DFT results

SiClI2 adsorbed on the (111) facet of CoSi2 with Si as the terminating layer by rev-vdW-DF2 → minimum adsorbate–surface Si–Co distance 2.25 Å, shortest Si(adsorbate)–Si(surface) bond length 2.87 Å, Cl-Si bond length of the adsorbed species 2.11 Å, max. Si-I bond length (adsorbate) 2.56 Å
SiH2Cl adsorbed on Co/Si-terminated CoSi(100) by rev-vdW-DF2 → minimum adsorbate–surface Si–Co distance 2.24 Å, shortest Si(adsorbate)–Si(surface) bond length 2.73 Å, minimum adsorbate–surface H–Co distance 1.59 Å, minimum adsorbate–surface Cl–Co distance 2.46 Å, max. Si-H bond length (adsorbate) 1.74 Å, Si-Cl bond length of the adsorbed species 2.28 Å